Simulation summary

## ordered Hf0.5Zr0.5O2 in Pc, no. 7, Al_Zr-Ti_Hf pair, polar orthorhombic phase, Hf and Zr in alternate (001) planes, charge 0, spin 1/2, about C1 symmetry, nucleus: Zr with 7 O at 2.03 to 2.46 Å, 2.46 Å from the atom with the most spin
HSE06 results
remark: a lower, rearranged state exists
quadrupolar coupling constant of ⁹¹Zr: -36.6 MHz
η_Q: 0.50
∫(ρ↑ − ρ↓) dV over the atom's Voronoi cell: -0.007 electrons
PAW-sphere s spin population of the atom: -0.001 electrons
atomic d spin population ρ_d (PAW sphere): -0.005 electrons

## monoclinic ZrO2 in P21/c, no. 14, Pb_Zr, charge +1, spin 1/2, about C1 symmetry, nucleus: Zr with 7 O at 2.06 to 2.28 Å, 2.13 Å from the atom with the most spin
r2SCAN on HSE06 geometries results
quadrupolar coupling constant of ⁹¹Zr: -22.1 MHz
∫(ρ↑ − ρ↓) dV over the atom's Voronoi cell: -0.007 electrons